Calculated properties

According to DFT-r2SCAN, an O atom (bonded to 1 In, 1 Ga and 1 Zn; to 2 In, 1 Ga and 1 Zn without the defect; 3.74 Å from the defect) at interstitial H (charge -1; as H on metal; nearest metals In at 1.9 Å, In at 2.1 Å, Ga at 3.1 Å, Ga at 3.1 Å and Zn at 3.4 Å) in low-density amorphous InGaZnO4 (5.24 g/cm³) (remark: such values missed their lab check; a learned potential made the glass; usually not the lowest form at this charge) has a ¹⁷O NMR quadrupolar coupling parameter C_Q of -2.74 MHz and a quadrupolar asymmetry of 0.68.